DFT results

Sc5PtGa4 in P4/mmm, no. 123 by r²SCAN (remark: metallic, and in good metals electrons carry most of the heat) => bulk over shear modulus 2.25, longitudinal sound speed 4.87 km/s, transverse sound speed 2.57 km/s, mean sound speed 2.88 km/s, Debye temperature 324 K, minimum lattice thermal conductivity 0.80 W/(m K)
Ta3Nb3W2 in Pmmm by r²SCAN (remark: metallic, and in good metals electrons carry most of the heat) => bulk over shear modulus 4.12, longitudinal sound speed 4.50 km/s, transverse sound speed 1.93 km/s, mean sound speed 2.18 km/s, Debye temperature 250 K, minimum lattice thermal conductivity 0.69 W/(m K)
BaMg2Ga in Cmcm by r²SCAN (remark: metallic, and in good metals electrons carry most of the heat) => bulk over shear modulus 1.39, longitudinal sound speed 3.99 km/s, transverse sound speed 2.42 km/s, mean sound speed 2.68 km/s, Debye temperature 258 K, minimum lattice thermal conductivity 0.52 W/(m K)
SrBiIn2O6 in R3, no. 146 by r²SCAN => bulk over shear modulus 2.53, longitudinal sound speed 5.17 km/s, transverse sound speed 2.63 km/s, mean sound speed 2.95 km/s, Debye temperature 362 K, minimum lattice thermal conductivity 0.99 W/(m K)